Task: estimate the r²SCAN result for ThCu2Sn2 (P4/nmm, No. 129).
Answer: bandwidth of hyperbolic dispersion 0.00 eV, chroma C* 2, color coordinate L* 79, a* value -1, CIE 1976 colour parameter b* 2 and minimum ħω_p over polarizations 1.71 eV

Q: What does r²SCAN give for Nb5Cu4Si4 (I4/m, No. 87)?
A: The bandwidth of hyperbolic dispersion is 0.00 eV, the chroma C* is 2, the color coordinate L* is 76, the a* value is 1, the CIE 1976 colour parameter b* is 2 and the minimum ħω_p over polarizations is 2.38 eV.

Q: What does r²SCAN give for La3AlC3 (Pmma, No. 51)?
A: The bandwidth of hyperbolic dispersion is 0.00 eV, the chroma C* is 8, the color coordinate L* is 70, the a* value is 4, the CIE 1976 colour parameter b* is 7 and the minimum ħω_p over polarizations is 1.79 eV.

Task: estimate the r²SCAN result for low-temperature Mn4Al11.
Answer: bandwidth of hyperbolic dispersion 0.00 eV, chroma C* 1, color coordinate L* 77, a* value 1, CIE 1976 colour parameter b* 0.0 and minimum ħω_p over polarizations 1.90 eV

Q: What does r²SCAN+rVV10 give for Bi2InTe4 (R-3m)?
A: The bandwidth of hyperbolic dispersion is 0.00 eV, the chroma C* is 11, the color coordinate L* is 80, the a* value is -1, the CIE 1976 colour parameter b* is -11 and the minimum ħω_p over polarizations is 2.51 eV.

Q: What does r²SCAN give for Cr2Mn3Ga (P4/mmm)?
A: The bandwidth of hyperbolic dispersion is 0.00 eV, the chroma C* is 4, the color coordinate L* is 72, the a* value is 4, the CIE 1976 colour parameter b* is 0.0 and the minimum ħω_p over polarizations is 2.62 eV.

Task: estimate the r²SCAN+rVV10 result for Sb3Te2 (R-3m, No. 166).
Answer: bandwidth of hyperbolic dispersion 0.00 eV, chroma C* 2, color coordinate L* 88, a* value 0.00, CIE 1976 colour parameter b* -2 and minimum ħω_p over polarizations 4.63 eV

Q: What does r²SCAN give for V2C (P-31m, No. 162)?
A: The bandwidth of hyperbolic dispersion is 0.00 eV, the chroma C* is 3, the color coordinate L* is 80, the a* value is 1, the CIE 1976 colour parameter b* is 3 and the minimum ħω_p over polarizations is 2.66 eV.

Task: estimate the r²SCAN result for PrSbTe (P4/nmm, No. 129).
Answer: bandwidth of hyperbolic dispersion 0.45 eV, chroma C* 14, color coordinate L* 61, a* value 5, CIE 1976 colour parameter b* -13 and minimum ħω_p over polarizations 0.98 eV

Q: What does r²SCAN give for La4TaN5 (I4/m, No. 87)?
A: The bandwidth of hyperbolic dispersion is 0.00 eV, the chroma C* is 11, the color coordinate L* is 54, the a* value is -2, the CIE 1976 colour parameter b* is -11 and the minimum ħω_p over polarizations is 3.13 eV.

Q: What does r²SCAN+rVV10 give for InTi3Se6 (Cm, No. 8)?
A: The bandwidth of hyperbolic dispersion is 0.13 eV, the chroma C* is 9, the color coordinate L* is 61, the a* value is 7, the CIE 1976 colour parameter b* is 5 and the minimum ħω_p over polarizations is 0.64 eV.

Q: What does r²SCAN give for omega-Hf?
A: The bandwidth of hyperbolic dispersion is 0.00 eV, the chroma C* is 1, the color coordinate L* is 78, the a* value is -1, the CIE 1976 colour parameter b* is 0.0 and the minimum ħω_p over polarizations is 3.47 eV.